Simulation summary

formula; space group; case; theory; remark; result
SiO2 on Si(001) under 1.5% biaxial tension; -; "O atom (bonded to 2 Si at 1.61 to 1.68 Å with an angle of 131°; 3.1 Å from the defect's centre; 1.4 Å into the amorphous SiO2 from the interface) at a Si dangling bond (backed by three Si, a centre of the Pb family) (charge -1; 0.7 Å into the Si from the interface) in a stack"; HSE06 ΔSCF; "atoms' shifts narrowly missed their lab check; one small model of the interface"; O 1s binding energy shift relative to the average inside the defect-free amorphous SiO2 -1.58 eV
H interstitial in amorphous In-Zn-O (In:Zn = 1:1); -; 162-atom model no. 4, E_F = E_CBM, chemical potential from ½H2; DFT-HSE06; "a learned potential made the glass; the activation energy is too high, to judge by measurements; corrected for the glass's own relaxation"; E_form,min + E_mig (long-range), charge +1 -0.06 eV
In-Ga-Zn oxide (amorphous, 1:1:2 metal atomic ratio); -; "Zn atom (bonded to 4 O; 2.77 Å from the defect) at an O vacancy holding one H (charge +1; as H on metal; the missing O was bonded to 2 In and 2 Zn; nearest metals In at 1.9 Å, Zn at 2.5 Å, In at 2.6 Å, Zn at 3.0 Å and Zn at 3.4 Å)"; HSE06 on r2SCAN geometries; "such values missed their lab check; a learned potential made the glass"; ⁶⁷Zn quadrupolar coupling constant C_Q -33.9 MHz
elementary step NH3* → NH2* + H* on NH-covered Rh(111) with 6.0 preadsorbed NH per nm²; -; surface cell area 1.01 nm²; rev-vdW-DF2; this method missed its lab check on clean surfaces' barriers; "forward activation barrier from the adsorbed reactant 1.22 eV; E_TS − E(separately adsorbed products) 0.97 eV; E_TS relative to the gas-phase reactant 0.53 eV; coverage-induced shift of the transition-state energy from its clean-surface value, both relative to the gas phase 0.30 eV"
InGaZnO4; P2/m; Al on Ga's site next to Zn on Ga's site, Ga and Zn ordered in rows, charge 0, spin 1/2, about Cs symmetry, nucleus: O with 1 Al at 1.93 Å and 3 Zn at 1.99 to 2.00 Å, 2.51 Å from the atom with the most spin; DD-PBE0 on HSE06 geometries; -; "¹⁷O A_iso -17.1 MHz; ¹⁷O dipolar hyperfine coupling T (A∥ = a_iso + 2T) -18.4 MHz; ¹⁷O quadrupolar coupling constant C_Q -2.80 MHz; spin density integrated over the atom's Voronoi cell 0.106 electrons"
the reaction cyclo[CH(SiI3)CHCHCHCH]* → (Cp)* + SiI3* on Si-terminated Mo3Si(110); -; -; r2SCAN+rVV10//rev-vdW-DF2; the same calculation in rev-vdW-DF2 missed its lab check; "forward activation barrier from the adsorbed reactant 0.65 eV; E_TS relative to the gas-phase reactant -1.66 eV"
initially bare cubic TaN(100), after replacing 1.3 N per nm² by O; -; removal of one surface atom as TaO(g), 0.77 nm² surface cell; r2SCAN+rVV10; "not checked against measurements; a rebuilt layer, which a real surface needn't reach; an upper bound; r2SCAN+rVV10's magnetism here may be an artefact; the starting surface has a lower form"; E_removal (easiest site found, any ligands from the surface) 7.53 eV
gallium antimonide; #216; Ga-site Cd at the (111) ISF, q = -1; HSE06 on r2SCAN geometries; not checked against measurements; dopant segregation energy at the site closest to the fault plane, taken from the side of the polar fault with the lower dopant energy, negative values meaning segregation is favored -0.012 eV
polar orthorhombic zirconium dioxide; -; N at the O position, substitutional site 4a, first coordination shell 3 × Zr and 1 × O, average site-to-neighbour distance 2.23 Å; DD-RSH-CAM; -; "distance between N and its nearest neighbor O in the +2 charge state 1.37 Å; N displacement from the ideal lattice site, charge state +2 1.04 Å; distance between N and its nearest neighbor O in the +1 charge state 1.49 Å; N displacement from the ideal lattice site, charge state +1 0.35 Å; distance between N and its nearest neighbor Zr in the 0 charge state 2.11 Å; N displacement from the ideal lattice site, charge state 0 0.02 Å"
bare Ru(0001); -; inhibitor layer of pentanenitrile (bound by BuCN → C5H8N* + ½ H2), 1.57 nm² cell; r2SCAN+rVV10; this method missed its lab check on layers' densities and losses; saturation coverage, until sites run out or further molecules gain over 1.4 eV less than the first 2.5 molecules per nm²
CoSi2; Fm-3m; fluorite-type structure, in shear on (001) along [110], other stresses relaxed; DFT-r2SCAN; past the first instability in r2SCAN; separation of the cobalt–silicon neighbours most extended by the load when sheared to 14% strain 2.369 Å
second transition state in the aqueous cleavage of the Si-F bond of Si(OH)3-F by water (helped by NH3); -; "3 further explicit waters, etchant at 1 mol/L, associative path; at this point: H transfer"; ωB97M-V/SMD//B3LYP-D4; -; "Wiberg bond index of the Si–F bond to the leaving group 0.50; IAO atomic charge at the Si centre 1.91 e; IAO atomic charge on the departing F atom -0.66 e"
4H-SiC; P63mc; interstitial Pt, net spin 0 μB at charge 0 and 1 μB at charge -1; DD-r2SCAN; -; "ΔQ (0/-1) 2.91 amu^½ Å; largest shift in atomic position between the relaxed 0 and -1 charge states 0.32 Å"
a-Si3N4 with 4.3 NH2/nm² and 4.3 NH/nm²; -; "reaction [C5H7O2]* + TiCl4 → Cl* + [C5H7O2]TiCl3 at a full inhibitor layer of acetylacetone (enol) (bound by Hacac + NH2* → C5H7O2* + NH3; 3.4 per nm²), 1.16 nm² supercell"; HSE06-D3(BJ)//r2SCAN+rVV10; "not checked against measurements; its edge-sharing tetrahedra may be unusually reactive; one patch of a glass that a learned potential made; the slab has a lower form"; "reaction energy before product desorption, relative to the separated reactants -1.34 eV; ΔE, separated reactants → separated products -0.30 eV"
Ru2Si; #62; r2SCAN-optimized geometry with lattice parameters b < a < c; LAK + Boltzmann transport with a constant mean free path; not checked against measurements; "transverse ordinary magnetoresistance Δρ/ρ_0 (three-axis mean, B × mean free path = 100 T·nm) 1.7 %; transverse ordinary magnetoresistance Δρ/ρ_0 (three-axis mean, B × mean free path = 1000 T·nm) 37 %; three-axis-averaged longitudinal orbital magnetoresistance at Bλ = 100 T·nm 0.70 %; three-axis-averaged longitudinal orbital magnetoresistance at Bλ = 1000 T·nm 16 %"
model SiOCH: methylated a-SiO2, 2.8 Si-CH3 nm⁻², 1.4 OH nm⁻²; -; "reaction O-[C3H9Si]* + AlCl3 → O-AlCl2* + [C3H9Si]Cl at a full inhibitor layer of (dimethylamino)trimethylsilane (bound by SiMe3(NMe2) + H* → SiC3H9* + C2H7N; 0.7 per nm²), in-plane cell area 1.45 nm², pressure of the gas 10 Pa"; transition-state theory on r2SCAN+rVV10; "not checked against measurements; one patch of a glass that a learned potential made; the slab may have a lower form; with estimated vibrations"; "log₁₀ of the net reaction rate per surface site (s⁻¹) at 150 °C, side reactions ignored -3.5; log₁₀ of the net reaction rate per surface site (s⁻¹) at 250 °C, side reactions ignored -2.7; log₁₀ of the net reaction rate per surface site (s⁻¹) at 350 °C, side reactions ignored -2.4"
diamond cubic silicon; -; Pt–C complex (Pt_Si–C_i), charge +1, spin 1/2, about Cs symmetry, nucleus: Si with 4 Si at 2.32 to 2.36 Å, 3.29 Å from the atom with the most spin, mean of 2 alike; DFT-HSE06; -; "spin density integrated over the atom's Voronoi cell 0.043 electrons; atomic s spin population ρ_s (PAW sphere) 0.005 electrons; p-orbital spin population in the atom's PAW sphere 0.018 electrons; d-projected spin magnetization within the atom's PAW sphere 0.001 electrons"
the gas-phase reaction CoBr2 → CoBr + Br; -; -; a collision-limit estimate on CCSD(T)//PBE0-D3(BJ); "not checked against measurements; a large T1 diagnostic"; "log10 of the upper-bound first-order rate constant (s⁻¹) in the high-pressure limit at 200 °C -24.6; log10 of the upper-bound first-order rate constant (s⁻¹) in the high-pressure limit at 300 °C -17.4; log10 of the upper-bound first-order rate constant (s⁻¹) in the high-pressure limit at 400 °C -12.4"
gaseous MeC≡CMe; -; name: 2-butyne; ωB97M-V//ωB97X-D3(BJ); -; energy change of the cation on relaxation from the neutral geometry -0.19 eV
gaseous BMeEt⁻; -; anion of: ethyl(methyl)boron; ωB97M-V//ωB97X-D3(BJ); -; ground-state multiplicity 1
wurtzite CoO(0001) with 5.7 bridging OH per nm² (a model of native cobalt oxide); -; inhibitor layer of pyridine (bound by pyridine → pyridine*), 1.40 nm² supercell; rev-vdW-DF2//r2SCAN+rVV10; "r2SCAN+rVV10 missed its lab check on layers' densities and losses; this layer may not form; this method nearly closes the oxide's gap"; "incremental reaction energy per molecule from 0 to 0.7 molecules per nm² -1.01 eV; incremental reaction energy per molecule from 0.7 to 1.4 molecules per nm² -1.07 eV; incremental reaction energy per molecule from 1.4 to 2.1 molecules per nm² -1.16 eV; incremental reaction energy per molecule from 2.1 to 2.8 molecules per nm² -1.34 eV; incremental reaction energy per molecule from 2.8 to 3.6 molecules per nm² 0.19 eV"
aqueous-phase [Zn(C2H4NO2)(OH)(H2O)3]; -; "octahedral, singlet, ligand bound by 1 amine N and 1 carboxyl O; ligand, in any protonation state: glycinate"; B3LYP-D4/C-PCM with 12 explicit outer waters; -; "Zn–O(ligand carboxyl) bond distance (mean) 2.140 Å; d_av(Zn–N_amine) 2.144 Å; mean Zn–O(hydroxido) bond length 2.009 Å; mean Zn–O(water) bond distance 2.225 Å; number of H-bonds donated by the solute to the outer waters 8; number of hydrogen bonds accepted from outer-sphere water molecules 7"
gaseous SnMe3(hmds); -; hmds: bis(trimethylsilyl)amido; PBE0-D3(BJ); -; "μ 1.08 D; HOMO energy level -6.56 eV; theoretical energy difference between the LUMO and the HOMO 6.14 eV; E_ZPE 886.3 kJ mol⁻¹; standard-state entropy at 298 K 681 J/(mol K); calculated harmonic wavenumber of the strongest IR absorption band 977 cm^-1"
clean RuAl(110) slab; -; C atom (bonded to 3 H and C) of intact adsorbed EtSH, adsorbed at a surface density of 1.00 × 10¹⁴ per cm²; r2SCAN ΔSCF on r2SCAN+rVV10 geometries; "not checked against measurements; at best metastable, as a reacted form is lower"; initial-state part of the C 1s shift (relative to C bonded to 3 H and C in gaseous EtSH, after adding the adsorbate-free surface's work function) 1.08 eV